Calculated properties

ordered Sc$_{0.125}$Al$_{0.875}$N [Cm, No. 8], As interstitial (As$_{\mathrm{i}}$), ordered alloy | DD-RSH-CAM (remark: a lower state may be missing; the guest may have taken a host atom's site; not converged with the cell's size; this method missed its lab check) | (-3/-1) charge transition level below the CBM: 0.48 eV
zinc-blende GaAs [F-43m], Cl on As's site, net spin 1 μB at charge +1 and 0 μB at charge 0 | HSE06 (remark: one charge is never the lowest (negative U); one vibration describes it poorly; such barriers missed their lab check, and real ones can be far lower) | classical barrier for electron capture at charge state +1 (configuration-coordinate diagram): 0.20 eV
reaction of adsorbed cyclo[C(CH$_{3}$)(O)CHCCHCH] with adsorbed O to adsorbed cyclo[C(CH$_{3}$)(O)CHCCCH] and OH on Rh(100) | r2SCAN+rVV10//rev-vdW-DF2 (remark: the same calculation in rev-vdW-DF2 missed its lab check) | ΔE‡ from the separately adsorbed reactants: 1.26 eV
indium zinc oxide (amorphous, 1 In per 2 Zn), O atom (bonded to 2 In and 3 Zn; 3.95 Å from the defect) at interstitial H (charge +1; as a hydroxyl; nearest metals Zn at 2.4 Å, Zn at 2.5 Å, Zn at 2.5 Å, In at 2.6 Å and Zn at 2.6 Å) | r2SCAN (remark: such values missed their lab check; a learned potential made the glass) | oxygen-17 quadrupolar coupling C_Q: -1.83 MHz | asymmetry parameter of the nuclear quadrupole interaction: 0.72
bixbyite In$_{2}$O$_{3}$(111) with a bridging hydroxyl coverage of 3.4 OH/nm², reaction OH* + HCOOH → O2CH* + H2O (surface group's replacement), 1.78 nm² surface cell | r2SCAN+rVV10 (remark: not checked against measurements; no saddle was found; the barrier from the intact adsorbed state is unknown; the product isn't quite the equation's) | activation energy from the start of the reaction path: 0.00 eV | overall energy barrier including desorption (largest rise from any state to a later one): 0.75 eV
gas-phase ion-pair formation e⁻ + SiCl2(OSiMe3) → SiCl2⁻ + OSiMe3⁺ (rearranged) + e⁻ | CCSD(T)//ωB97X-D3(BJ) (remark: not checked against measurements) | thermodynamic threshold (T = 0 K): 8.79 eV
FeF3(01-12) at its fivefold site, reaction Fe(CH3)2* + F* + CH4(g) → Fe(CH3)3* + HF(g) at a top Fe atom (originally bonded to 5 F), 1.33 nm² cell | RPBE//r2SCAN+rVV10 (remark: not checked against measurements; a state may be metastable; its electronic state is in doubt) | reaction energy for uptake of the ligand: 0.43 eV
the aqueous cleavage of the Al-P bond of AlCl2(H2O)-PH2 (a cluster model of AlP) by HBr, 3 further explicit waters, etchant at 1 mol/L, its parts already together, a path on which the metal first binds the new group | ωB97M-V/SMD//B3LYP-D4 (remark: this method missed its lab check; includes the metal's uptake of water; the metal may hold too few waters) | E$_{el}$(reactant complex) − E$_{el}$(separated reactants): -48.3 kJ/mol | first transition-state electronic energy relative to separated reactants (H-transfer step): -17.8 kJ/mol | electronic energy of the first intermediate relative to the separated reactants (with the bond whole and no new group other than water on the metal): -150.0 kJ/mol | TS2 electronic energy referenced to the free reactants (Al-Br bond-forming step): -109.6 kJ/mol | electronic energy of IM2 (uncleaved, with a new non-water group attached to the metal) relative to the sum of the isolated reactant energies: -122.8 kJ/mol | electronic energy of TS3 (Al-P bond cleavage) relative to the separated reactants: -117.1 kJ/mol
a-InGaZnO (In:Ga:Zn = 1:4:1), O atom (bonded to 1 In and 2 Ga; 2.94 Å from the defect) at interstitial H (charge +1; as a hydroxyl; nearest metals Ga at 2.5 Å, Ga at 2.5 Å, Ga at 2.8 Å, Ga at 2.8 Å and In at 3.0 Å) | LAK on r2SCAN geometries (remark: such values missed their lab check; a learned potential made the glass) | oxygen-17 quadrupolar coupling C_Q: 4.34 MHz
near-interface Si dangling bond (two C and one O back-bonds) at SiO$_{2}$/3C-SiC(001), 0.8 Å into the 3C-SiC from interface 2 | TASK (remark: one site in one model; the same calculation in HSE06 failed its lab check) | transition level above valence band of 3C-SiC (+1/0): 1.69 eV
LiF(100), ligand transfer F* + Ga(CH3)3 → CH3* + GaF(CH3)2, which hands CH3 to a top Li atom (originally bonded to 5 F), 1.18 nm² cell | ωB97M-V//r2SCAN+rVV10 (remark: not checked against measurements) | binding energy of the reactant on the surface before reaction (negative if bound): -0.71 eV
oxidative addition reaction RhH(CO)$_{3}$ + CH$_{3}$OH → RhH$_{2}$(CH$_{3}$O)(CO)$_{3}$ in the gas phase | ωB97X-D3(BJ) | O–H distance in the product (broken bond): 2.55 Å | Mayer bond order of the broken O-H bond in the product: 0.00 | length of the newly formed Rh–O bond in the product: 2.01 Å | MBO of the newly formed Rh–O bond in the product: 0.69 | length of the newly formed Rh–H bond in the product: 1.56 Å | MBO of the newly formed Rh–H bond in the product: 0.87
gas-phase dissociative ionization e⁻ + V(NtBu)I3 → V(NtBu)I2 + I⁺ + 2 e⁻ | ωB97M-V//ωB97X-D3(BJ) (remark: not checked against measurements; far from the other functionals; the double hybrid and the other functionals disagree; includes a large, rough spin-orbit shift) | thermodynamic threshold (T = 0 K): 12.14 eV
InGaZnO4 [P2/m], Tc on Ga's site, Ga and Zn ordered in rows, charge +1, spin 3/2, about Cs symmetry, nucleus: O with 1 Tc at 1.89 Å and 2 Zn at 2.02 Å, 1.89 Å from the atom with the most spin | HSE06 | p-orbital spin population in the atom's PAW sphere: 0.077 electrons
indium gallium oxide (amorphous, 1 In per 5 Ga), Ga atom (bonded to 4 O at 1.81 to 1.90 Å), pristine, quenched model 6 | r2SCAN (remark: such values missed their lab check; a learned potential made the glass) | ⁷¹Ga NMR quadrupolar coupling parameter C_Q: -19.9 MHz | asymmetry parameter of the nuclear quadrupole interaction: 0.45
the aqueous equilibrium [TaF(OH)5]⁻ + HF ⇌ [TaOF2(OH)2(H2O)]⁻ + H2O | r2SCAN-D4/SMD//B3LYP-D4 with no outer waters (remark: not checked against measurements, and ωB97M-V/SMD's mean absolute error on binding constants is 9.3 log units) | log K at 25 °C: 10.7
Ru(MeCp)2 adsorbed on Ru(0001) precovered with 10.1 H per nm², surface cell area 1.59 nm² | rev-vdW-DF2 (remark: the search may have missed a lower arrangement of the layer) | d$_{min}$(C–Ru), adsorbate C to surface Ru: 2.32 Å | d$_{min}$(H–Ru), adsorbate H to surface Ru: 1.93 Å | longest ruthenium-carbon bond length in the adsorbate: 2.22 Å | longest carbon-carbon bond length in the adsorbate: 1.50 Å | C-H bond length of the adsorbed species: 1.16 Å
Cl$_{2}$ on Si$_{0.5}$Ge$_{0.5}$(100) with Si–OH and Ge–H on every dimer, arranged on alternate sides of the row, molecular adsorption, coverage 0.82 nm⁻² | r2SCAN+rVV10 (remark: not checked against measurements; one random arrangement of the alloy; at best metastable, as a reacted form is lower in r2SCAN+rVV10) | binding energy to the surface (negative if bound): -0.41 eV
clean TiN(100) surface, etch step *NH2 + *NH → *N + NH3(g) (NH3 forming from NH2 and a neighbouring NH; once the site has reacted with 3 HBr), 1.16 nm² surface cell | r2SCAN+rVV10 (remark: the reference surface relaxed to a lower form; the saddle covers only a later part of the step) | q$_{TS}$(H) of the reacting atom (Bader): 0.47 e
the gas-phase protolysis Pt(CH3O)(CH3)(CO)2 + CH3OH → Pt(CH3O)2(CO)2 + CH4 | transition-state theory with Eckart tunneling on r2SCAN-D4//ωB97X-D3(BJ) (remark: the same calculation in ωB97M-V missed its lab check on rates) | log10 of the high-pressure-limit rate constant (cm³ molecule⁻¹ s⁻¹) at 100 °C: -36.0 | log10 of the high-pressure-limit rate constant (cm³ molecule⁻¹ s⁻¹) at 200 °C: -31.6 | log10 of the high-pressure-limit rate constant (cm³ molecule⁻¹ s⁻¹) at 300 °C: -28.7 | log10 of the high-pressure-limit rate constant (cm³ molecule⁻¹ s⁻¹) at 400 °C: -26.5
outward diffusion of H at the Al-terminated NiAl(100) surface, the most weakly bound atom of an adsorbed layer of 10.6 H atoms/nm² (7 per cell), with the others left on the surface, from its most stable site up to 2.15 Å deep to that on the surface | rev-vdW-DF2 (remark: not checked against measurements) | overall classical barrier height (ZPE excluded): 0.10 eV | zero-point energy (ZPE) contribution to the activation barrier: -0.03 eV | preexponential factor A at 300 °C: 1.1e+13 s⁻¹
(100) germanium with a 2×1 dimer reconstruction and every dimer atom singly H-terminated, etch step (*Ge)2Ge(OH)2 + H2O(g) + NH3(g) → (*Ge)Ge(OH)3 + *GeH + NH3(g) (H2O breaking the Ge-Ge back bond, with NH3 as the proton's relay; once the site has reacted with 1 H2O), 1.28 nm² surface cell | RPBE//r2SCAN+rVV10 (remark: r2SCAN+rVV10 missed its lab check on barriers; a barrierless path may exist; a higher saddle may lie on the way; the saddle covers only a later part of the step) | reaction barrier measured from the adsorbed initial state: 1.99 eV | ΔE‡ measured from the separated reactants: 1.59 eV
amorphous HfOF$_{2}$ model, reaction Hf* + 4 F* + 4 Zn(C2H5)2(g) → Hf vacancy + Hf(C2H5)4(g) + 4 ZnF(C2H5)(g) at a top Hf atom (originally bonded to 6 F), 1.39 nm² surface cell | rev-vdW-DF2//r2SCAN+rVV10 (remark: r2SCAN+rVV10 missed its lab check on which materials etch; one site of one small amorphous model) | total reaction energy per atom removed: 7.08 eV
adsorbed SiH$_{3}$ on the mixed Ru/Si-terminated (110) surface of CsCl-type RuSi with a precoverage of 12.3 O atoms per nm², surface cell area 0.97 nm² | rev-vdW-DF2 (remark: the surface itself rearranges; the layer rearranges into a lower form than its reference; the search may have missed a lower arrangement of the layer; may include a further rebuilding of the surface) | d$_{min}$(Si–Ru), adsorbate Si to surface Ru: 2.54 Å | Si-H bond length of the adsorbed species: 1.50 Å